Computed values

1. wurtzite gallium mononitride [#186], interstitial Ir, charge 0, spin 1/2, about Cs symmetry, nucleus: Ga with 4 N at 1.88 to 1.96 Å, 3.63 Å from the atom with the most spin, mean of 2 alike: r²SCAN on HSE06 geometries quadrupole coupling eQVzz/h of ⁶⁹Ga -9.91 MHz, net spin on the atom (in its Voronoi cell) 0.007 electrons